| Crystal | Symmetry | Functional | Remark | Mixing energy relative to MgAg and MgAu in the Pm-3m structure [meV per atom] |
|---|---|---|---|---|
| Mg2AgAu | P4/mmm | PBEsol | doubtful: the cell and its end members may not have kept one structure | -5.738 |